With PBEsol on r²SCAN geometries, we obtain for one impact of a neutral 75 eV Ar atom on bare (0001) face of Ru (incident along the normal, on a line that passes 0.77 Å from Ru at the top and 1.30 Å from Ru 2.0 Å below the top, slab at 0 K, at the moment of the greatest force on the projectile) (remark: not checked against measurements; one trajectory, not a mean) a potential energy change ΔE_pot from the resting slab and far-off projectile of 36.36 eV.
With PBEsol on r²SCAN geometries, we obtain for one impact of a neutral 25 eV F atom on Si(100)-2×1 fully covered by F-Si-Si-F dimers (incident along the normal, on a line that passes 1.31 Å from Si 2.5 Å below the top and 0.63 Å from Si 3.9 Å below the top, slab at 0 K, at the moment of the greatest force on the projectile) (remark: not checked against measurements; one trajectory, not a mean) a potential energy change ΔE_pot from the resting slab and far-off projectile of 11.04 eV.